Hf2Te (C2/m), +3% biaxial strain in the (001) plane, other dimensions held by r2SCAN → average nearest-neighbor distance 2.956 angstrom, minimum first-shell coordination distance d_min of Hf 2.923 angstrom, largest Hf–ligand distance in the first coordination shell 3.864 angstrom
americium oxybromide (AmOBr), 2D sheet, biaxial in-plane strain ε = +2.25% by PBEsol → average nearest-neighbor distance 2.598 angstrom, vertical height h between the lowest and highest atoms 5.495 angstrom, minimum first-shell coordination distance d_min of O 2.293 angstrom, largest O–ligand distance in the first coordination shell 2.293 angstrom
BeMnSe2 (P-4m2), spin spiral with a rotation angle of 120° by PBEsol → average nearest-neighbor distance 2.317 angstrom
TiHfSSe2Te (Pm) by r2SCAN+D3(BJ) (remark: doubtful: the cell's symmetry or starting geometry may have kept it from a lower structure) → average nearest-neighbor distance 2.561 angstrom, minimum first-shell coordination distance d_min of Hf 2.506 angstrom, largest Hf–ligand distance in the first coordination shell 2.867 angstrom